Computed values

Q: What does HSE06-D3(BJ)//r2SCAN+rVV10 give for the etch step (*Si)SiHCl2 + H2O(g) → *SiH + SiHCl2(OH)(g) (H2O breaking the last Si-Si back bond) on H-terminated Si(111) (one H per surface Si atom) (supercell cross-section 1.15 nm²) (remark: its k-points omit Γ, so the gap may be too wide)?
A: The computed gap between the highest occupied and lowest unoccupied levels of the thin slab before reaction, including surface states is 1.85 eV, the highest occupied orbital energy of the initial slab on the absolute vacuum scale is -5.60 eV, the lowest unoccupied level of the slab relative to the vacuum level before reaction is -3.74 eV, the computed gap between the highest occupied and lowest unoccupied levels of the thin slab at the TS, including surface states is 1.85 eV, the computed thin-slab band gap including surface states after the reaction step and removal of any gaseous product is 1.85 eV and the highest occupied energy level of the slab relative to vacuum after the reaction step and removal of any gaseous product is -5.27 eV.